Simulation summary

r2SCAN meta-GGA gives a F–F defect pair (F(i)–F(i)) in α-GaN (charge -2) (remark: such values missed their lab check, which had only other elements) an initial-state chemical shift of the gallium 2p binding energy for one atom 1.5 Å from the centre of the defect, referenced to the perfect lattice of -0.68 eV, an initial-state chemical shift of the gallium 2p binding energy for one atom 2.1 Å from the centre of the defect, referenced to the perfect lattice of -1.01 eV, a Ga 2p binding-energy shift from the defect-free crystal in the initial-state approximation (average of 2 atoms 2.7 Å from the defect center) of -0.77 eV, a Ga 2p binding-energy shift from the defect-free crystal in the initial-state approximation (average of 2 atoms 2.9 Å from the defect center) of -0.98 eV, a Ga 2p binding-energy shift from the defect-free crystal in the initial-state approximation (average of 2 atoms 3.3 Å from the defect center) of -0.69 eV and an initial-state chemical shift of the gallium 2p binding energy for one atom 4.1 Å from the centre of the defect, referenced to the perfect lattice of -1.23 eV.